Relaxed structures from a DFT study of these cases:
- the reaction Hf* + F* + CH3COOH(g) → Hf(CH3COO)* + HF(g) at a top Hf atom (originally bonded to 6 F; already out on the surface, 6.3 Å from its lattice site) on fluorinated monoclinic HfO2(-111), with 18.3 F per nm²
- the reaction Hf(CH3COO)* + 3 F* → Hf vacancy + HfF3(CH3COO)(g) at a top Hf atom (originally bonded to 6 F; already out on the surface, 6.3 Å from its lattice site) on fluorinated monoclinic HfO2(-111), with 18.3 F per nm²
- the reaction Hf* + 4 F* → Hf vacancy + HfF4(g) at a top Hf atom (originally bonded to 6 F; already out on the surface, 6.3 Å from its lattice site) on fluorinated monoclinic HfO2(-111), with 18.3 F per nm²
- the reaction Hf* + 4 F* + CH3COOH(g) → Hf vacancy + HfF3(CH3COO)(g) + HF(g) at a top Hf atom (originally bonded to 6 F; already out on the surface, 6.3 Å from its lattice site) on fluorinated monoclinic HfO2(-111), with 18.3 F per nm²
- a top Hf atom (originally bonded to 6 F; already out on the surface, 6.3 Å from its lattice site) carrying 1 CH3COO (the surface has 1 F fewer) on fluorinated monoclinic HfO2(-111), with 18.3 F per nm²

They can include metastable forms and reference structures, such as a clean host or a free molecule. Learned potentials proposed many of the starting structures, and made any amorphous part.

A slab (C2F47H3Hf36O50), relaxed in r2SCAN+rVV10 with the first 48 atoms held:
138
Lattice="11.8704 0 0 -4.9449 11.0328 0 0 0 30" pbc="T T F"
F 9.338 1.95 6.002
F 3.736 5.632 6
F -1.868 9.308 6
F 6.496 1.331 6.55
F 0.893 5.012 6.549
F 7.156 8.689 6.55
F 2.478 2.904 6.79
F 8.741 6.584 6.793
F 3.136 10.257 6.793
F -0.059 2.375 6.91
F 6.208 6.051 6.912
F 0.603 9.726 6.913
F 7.902 3.656 7.112
F 2.297 7.333 7.113
F -3.308 11.009 7.113
F 10.588 0.273 7.436
F 4.982 3.952 7.436
F -0.624 7.63 7.437
O 4.238 0.622 7.831
Hf 9.644 2.478 7.787
O -1.368 4.301 7.831
Hf 4.039 6.155 7.787
O 4.898 7.978 7.832
Hf -1.566 9.832 7.787
Hf 6.326 0.195 8.047
Hf 0.721 3.875 8.045
Hf 6.986 7.552 8.046
Hf 3.796 2.488 8.232
Hf -1.809 6.166 8.234
Hf 4.457 9.844 8.233
F 8.348 0.873 8.5
F 2.743 4.551 8.499
F -2.862 8.229 8.502
Hf 0.484 0.349 8.714
Hf 6.749 4.027 8.713
Hf 1.143 7.705 8.713
F 1.806 2.053 8.871
O 5.873 2.157 8.941
F 8.072 5.729 8.873
O 0.267 5.835 8.941
F 2.467 9.407 8.875
O 6.533 9.512 8.942
O -0.677 2.062 9.205
O 5.588 5.74 9.205
O -0.017 9.419 9.206
O 8.494 3.226 9.455
O 2.889 6.904 9.455
O -2.716 10.583 9.456
O 3.792 2.915 10.192
O -1.794 6.573 10.173
O 4.481 10.297 10.169
O 6.587 0.213 10.471
O 1.003 3.845 10.503
O 7.278 7.566 10.494
O 0.216 0.253 10.811
O 6.481 3.939 10.811
O 0.867 7.621 10.812
Hf 5.472 1.993 11.099
Hf -0.078 5.643 11.102
Hf 6.144 9.329 11.115
O 4.863 7.771 11.177
O 4.194 0.431 11.284
Hf -0.262 2.294 11.257
O -1.369 4.075 11.318
Hf 5.964 5.996 11.268
Hf 0.364 9.69 11.302
Hf 8.553 3.474 11.495
O 4.04 5.36 11.548
Hf 2.909 7.137 11.487
O -1.577 9.047 11.546
Hf -2.681 10.846 11.522
O 9.656 1.681 11.579
Hf 8.369 0.106 11.718
Hf -2.846 7.48 11.719
Hf 2.752 3.793 11.822
O 8.033 5.528 11.978
O 2.39 9.252 11.973
O 1.755 1.829 12.068
O 7.226 1.898 12.282
O 1.666 5.588 12.264
O -3.963 9.266 12.353
O -1.16 6.538 12.629
O 4.468 2.864 12.715
O 5.081 10.156 12.663
F -0.254 2.456 13.339
O 5.995 6.33 13.331
O 0.431 10.018 13.386
O 3.394 7.564 13.479
O 8.738 3.632 13.59
O -2.282 10.912 13.659
O 8.031 0.036 13.931
O -3.215 7.312 13.864
O 2.333 3.604 13.969
Hf 7.725 5.351 14.024
F 0.862 7.431 14.038
Hf 2.167 9.156 14.068
Hf 1.45 1.63 14.261
F -0.031 4.947 14.271
O -4.733 11.028 14.276
Hf 7.684 2.104 14.436
O 6.424 3.787 14.421
Hf -1.166 6.795 14.596
F 6.242 8.669 14.553
Hf -3.528 9.31 14.559
F 5.644 1.335 14.682
Hf 4.487 3.345 14.707
Hf 5.21 10.731 14.68
O 3.96 5.262 14.828
Hf 4.767 7.071 14.823
F 9.708 1.631 14.926
Hf 1.814 5.421 15.014
O -1.48 8.73 15.023
Hf -0.69 10.615 15.131
F 3.334 1.688 15.308
F 3.931 9.15 15.304
F 9.356 5.473 15.39
F 6.732 6.102 15.704
F 1.134 9.611 15.745
F 2.688 7.119 15.811
F 0.674 2.24 15.876
F -2.77 10.6 16
F 0.16 6.414 16.122
F 7.591 2.167 16.349
F 7.85 8.3 16.436
F 5.696 10.48 16.515
F 2.015 4.457 16.605
O 5.015 3.59 16.746
F 5.138 7.483 16.825
F 4.567 0.126 16.935
Hf 6.961 6.883 17.72
C 5.623 3.881 17.806
O 6.05 5.069 18.045
F 8.699 6.182 17.976
H 5.391 1.901 18.55
C 5.854 2.84 18.839
H 6.933 2.705 18.945
F 6.61 7.824 19.304
H 5.475 3.193 19.799
